Simulation summary

## AgCuCdSiSe4 (I-4, #82), positive charge carriers (holes)
r²SCAN + SOC results
remark: The undoped crystal's own electrons and holes change the coefficient by 10 μV/K or more up to 10¹⁸ per cm³ at 600 K and up to 10¹⁹ at 900 K, and the second set's often at heavier doping and lower temperature too. Those values, of which some even have their sign reversed, hang on the gap, and on giving electrons and holes the same relaxation time. r2SCAN usually makes a gap too narrow. HSE06 gives these bands a gap of 1.32 eV
thermopower S with 1e+18 carriers/cm³ at 600 K: 671 μV K⁻¹
thermopower S with 1e+19 carriers/cm³ at 600 K: 502 μV K⁻¹
thermopower S with 1e+20 carriers/cm³ at 600 K: 313 μV K⁻¹
thermopower S with 1e+21 carriers/cm³ at 600 K: 156 μV K⁻¹

## 4H-BaMnO3 (P63/mmc), at 600 K
r²SCAN+U results
frequency at which the normalised accumulated lattice thermal conductivity for 100 nm crystallites reaches 50%: 86 cm⁻¹
frequency at which the normalised accumulated lattice thermal conductivity for 100 nm crystallites reaches 90%: 340 cm⁻¹

## AgCuF6 (P312, #149), at 600 K
r2SCAN results
frequency below which phonons contribute 50% of κ_L: 66 cm⁻¹
frequency below which phonons contribute 90% of κ_L: 132 cm⁻¹

## HfS2 (R-3m, #166)
HSE06 + SOC results
intrinsic electron or hole concentration at 900 K: 4.1e+15 cm^-3

## Sr2Mg(BO3)2 (C2/m, #12), electrons in the conduction band
r²SCAN + SOC results
maximum power factor per unit relaxation time (PF/τ) at 300 K: 3.5 ×10¹⁰ W/(m K² s)
maximum power factor per unit relaxation time (PF/τ) at 600 K: 12 ×10¹⁰ W/(m K² s)
maximum power factor per unit relaxation time (PF/τ) at 900 K: 25 ×10¹⁰ W/(m K² s)

## SrY2O4 (Pnma, #62)
r2SCAN results
average linear CTE at 1000 K: 11.8 ×10⁻⁶ K⁻¹

## In3AlN4 (Cm)
r2SCAN results
remark: signs depend on the cell's orientation
d33 coefficient for second-harmonic generation: 23.5 pm/V
d32 coefficient for second-harmonic generation: 20.9 pm/V
d12 coefficient for second-harmonic generation: 19.8 pm/V
d31 coefficient for second-harmonic generation: -13.0 pm/V
d11 coefficient for second-harmonic generation: 1.26 pm/V
d13 coefficient for second-harmonic generation: 0.43 pm/V

## CaCuScTe2Se (Cmcm, #63)
HSE06 + SOC results
conductivity-to-relaxation-time ratio (undoped, a direction, 600 K): 0.0014 ×10¹⁸ per Ω m s
conductivity-to-relaxation-time ratio (undoped, a direction, 900 K): 0.041 ×10¹⁸ per Ω m s
undoped electrical conductivity over relaxation time along the b axis at 600 K: 0.00072 ×10¹⁸ per Ω m s
undoped electrical conductivity over relaxation time along the b axis at 900 K: 0.021 ×10¹⁸ per Ω m s
intrinsic c-axis conductivity per unit relaxation time (σ_c/τ) at T = 600 K: 0.00054 ×10¹⁸ per Ω m s
intrinsic c-axis conductivity per unit relaxation time (σ_c/τ) at T = 900 K: 0.014 ×10¹⁸ per Ω m s